Calculated properties

Q: What does HSE06-D3(BJ)//r2SCAN+rVV10 give for the etch step (*N)(*O)2Si(NH2) + HF(g) + NH3(g) → (*O)2SiF(NH2) + *NH + NH3(g) (HF breaking the Si-N back bond, with NH3 as the proton's relay) on amorphous Si$_{2}$N$_{2}$O surface bearing 1.7 NH$_{2}$ groups, 3.4 OH groups and 3.4 NH groups per square nanometer (attack on the 1.72 Å bond of the Si with pre-reaction bonds to O (1.63, 1.64 Å) and N (1.71, 1.72 Å), in a cell of 1.18 nm²) (remark: r2SCAN+rVV10 missed its lab check on barriers; a higher saddle may lie on the way; its edge-sharing tetrahedra may be unusually reactive; one patch of a glass that a learned potential made; one site of one small amorphous model; the surface is metastable, as it has a lower form)?
A: The TS energy relative to isolated reactants is -0.20 eV and the reverse activation energy from an intermediate is 1.00 eV.

Task: estimate the r2SCAN+rVV10 with HSE06 band edges result for a phosphorus atom occupying an antimony lattice site (P$_\text{Sb}$) in stibnite antimony trisulfide (Pnma) (Wyckoff position 4c, coordinated by 6 S at an average distance of 2.84 Å, most favourable growth conditions, Δμ_P = 0 eV and Δμ_Sb = -0.14 eV relative to the elemental phases) (remark: not checked against measurements).
Answer: formation energy in the +1 charge state with the Fermi level at the valence band maximum 0.17 eV and formation energy in the -1 charge state with the Fermi level at the valence band maximum 2.27 eV

Task: estimate the r2SCAN+rVV10 result for the reaction Ge-Se + HCl → Ge-Cl + H-Se of one molecule with one Ge-Se bond in GeSe in the amorphous state (at one 2.48 Å bond picked for a low product, with the attacked Ge bonded to 2 Se and 2 Ge, and the leaving Se to 2 Ge at an angle of 86° to the bond) (remark: a learned potential made the glass; other bonds change too; the molecule splits at another bond first).
Answer: reaction-energy zero-point correction ΔZPE (free gas and pristine glass as reference) 0.06 eV

Q: What does r2SCAN on HSE06 geometries give for a magnesium atom occupying an aluminum lattice site next to a gallium atom occupying an aluminum lattice site (Mg$_\text{Al}$–Ga$_\text{Al}$) in w-aluminum nitride (charge 0, spin 1/2, about Cs symmetry, nucleus: N with 2 Al at 1.90 Å, 1 Ga at 1.96 Å and 1 Mg at 2.24 Å, with the most spin) (remark: in a test radical the isotropic part was over 25% off the all-electron value)?
A: The ¹⁴N Fermi contact hyperfine constant is 31.9 MHz and the axial part b of the ¹⁴N hyperfine interaction (A∥ = a$_{iso}$ + 2b) is 26.7 MHz.

Q: What does r2SCAN molecular dynamics give for the recoil ejection of Ti from the surface of bare C54-TiSi2(001) (outward normal kick of 7.239 eV, Ti site with 2 Ti-Ti and 8 Ti-Si bonds to the surface, 0.07 Å down from the uppermost atom, 1.57 nm² surface cell at 0 K, one trajectory)?
A: The restoring force on the titanium atom at t = 9.79 fs is 2.63 eV/Å, the restoring force on the titanium atom at t = 20.92 fs is 2.30 eV/Å, the restoring force on the titanium atom at t = 33.46 fs is 2.34 eV/Å, the restoring force on the titanium atom at t = 45.49 fs is 1.96 eV/Å, the restoring force on the titanium atom at t = 62.5 fs is 1.53 eV/Å and the restoring force on the titanium atom at t = 79.49 fs is 1.09 eV/Å.

Q: What does r2SCAN on HSE06 geometries give for a titanium atom occupying a magnesium lattice site next to a sodium atom occupying a magnesium lattice site (Ti$_\text{Mg}$–Na$_\text{Mg}$) in B1 magnesium oxide (charge -1, spin 1, about C2v symmetry, nucleus: O with 5 Mg at 2.07 to 2.13 Å and 1 Ti at 2.17 Å, 2.17 Å from the atom with the most spin, mean of 2 alike)?
A: The site spin magnetisation (Voronoi-cell integration) is 0.032 electrons.

Q: What does r2SCAN+rVV10//rev-vdW-DF2 give for the reaction NH$_{3}$* + Cl* → NH$_{2}$* + HCl* on Al-terminated NiAl(100) (remark: the same calculation in rev-vdW-DF2 missed its lab check; a lower minimum lies just before the saddle; a reactant or product has no intact minimum)?
A: The energy barrier measured from the isolated adsorbed reactants is 1.85 eV.

Task: estimate the LDA result for a (110) superlattice of perovskite BaTiO3 and BaZrO3 (2 and 2 cation planes in turn, stress-free, space group Pma2, pseudocubic axes a ≤ b, single domain at 0 K and fixed strain) (remark: the same calculation in r2SCAN+rVV10 missed its lab check; the cell is polar, so this may be a frozen ferroelectric's response).
Answer: average static dielectric constant 64.9, static k value (out of plane) 75.4, a-axis static dielectric constant 81.5, static permittivity ε$_{b}$ 81.5 and static k value in the c direction 31.7

Task: estimate the RPBE result for a single Ag adatom at a densely packed step edge of Rh(100).
Answer: energy change for attachment to the step from the lower terrace, relative to the terrace site -0.189 eV

Task: estimate the transition-state theory on RPBE//r2SCAN+rVV10 result for the reaction Sb(CH3)3(g) → Sb(CH3)2* + CH3* (dissociative adsorption; Sb(CH3)2 goes to the P atom and CH3 to the Ga atom) at the two atoms of one dimer (bare Ga and bare P) on clean GaP(001)-2×4 with heterodimers (calculated in a cell of 2.36 square nanometers) (remark: r2SCAN+rVV10 missed its lab check on barriers).
Answer: base-10 logarithm of the forward reaction rate (s⁻¹ per vacant site) for the gaseous reactant at 1 Torr and 400 °C -9.3, base-10 logarithm of the forward reaction rate (s⁻¹ per vacant site) for the gaseous reactant at 1 Torr and 550 °C -7.1, base-10 logarithm of the forward reaction rate (s⁻¹ per vacant site) for the gaseous reactant at 1 Torr and 700 °C -5.6, log10 surface reaction rate constant (s⁻¹, from the adsorbed state, 400 °C) -1.3, log10 surface reaction rate constant (s⁻¹, from the adsorbed state, 550 °C) 1.3 and log10 surface reaction rate constant (s⁻¹, from the adsorbed state, 700 °C) 3.0

Task: estimate the G0W0@ωB97X-D3(BJ)//ωB97X-D3(BJ) result for gaseous BCl2(OPh) (name: dichloro(phenoxy)borane) (remark: not checked against measurements).
Answer: binding energy of occupied level 24, counted from the highest, with levels of like energy grouped 33.0 eV

Q: What does r2SCAN+rVV10 give for a C atom (in C11H10Co2O5; bonded to H, C and Co, and to Pt of the surface) of the adsorbed product of the step CCTBA → CO* + C11H10Co2O5* (CCTBA dissociates at its Co-C bond) on adsorbate-free Pt (111) facet (surface concentration Γ = 0.94 nm⁻²) (remark: the program warned about the relaxation's electronic state; the product may have lower forms)?
A: The carbon–hydrogen bond length is 1.09 Å, the internuclear distance of the carbon-carbon bond is 1.37 Å, the carbon–cobalt bond length is 1.96 Å, the length of the C-Pt bond to the substrate is 2.07 Å and the vertical offset Δz from the highest non-H atom of the pre-adsorption surface is 2.2 Å.

Q: What does r2SCAN+rVV10 give for the etch step (*O)2SnF2 + HF(g) + H2O(g) → (*O)SnF3···*OH + H2O(g) (HF adding across the Sn-O back bond, with H2O as the proton's relay; once the site has reacted with 1 HF; Sn in place of the reacting Si atom; the site also has a dative bond to *OH) on low-cristobalite SiO$_{2}$(101) carrying 4.9 single silanol (≡Si–OH) sites per nm² (computational cell spanning 1.63 nm² in the surface plane)?
A: The zero-point energy correction to the co-adsorption energy of the two reactant molecules is 0.20 eV.

Q: What does LAK ΔSCF on r2SCAN geometries give for an O atom (neighbours Ga at 1.84 Å (which has 4 O), Ga at 1.85 Å (5 O), Ga at 2.02 Å (4 O); 2.54 Å from the defect) at an O vacancy holding two H (charge 0; as two H on metals; the missing O was bonded to 2 Ga and 1 Zn; nearest metals Ga at 1.7 Å, Ga at 1.9 Å, Zn at 2.0 Å, Ga at 3.0 Å and Ga at 3.2 Å) in a-GaZnO (Ga:Zn = 5:1) (remark: not checked against measurements; a learned potential made the glass)?
A: The O 1s binding energy relative to the average for oxygen in the defect-free film is -0.25 eV.

Task: estimate the HSE06 result for a vacancy on the hafnium sublattice (V$_\text{Hf}$) in HZO (HfZrO$_{4}$) (Pc) (spin-polarized, total moment 0 μB at charge state -2 and 1 μB at charge state -3, not the lowest-energy structure but a metastable one at charge state -3) (remark: a lower electronic state was found; one charge is never the lowest (negative U); one vibration describes it poorly; from an extrapolated curve; such values missed their lab check).
Answer: S$_{HR}$ in charge state -3, from the geometry of charge state -2 87

Task: estimate the r²SCAN result for H diffusion along the Σ5 (310)[001] symmetric tilt grain boundary in fcc Cu (remark: this method missed its lab check).
Answer: segregation energy relative to the most stable site in bulk Cu (negative = favourable) -0.23 eV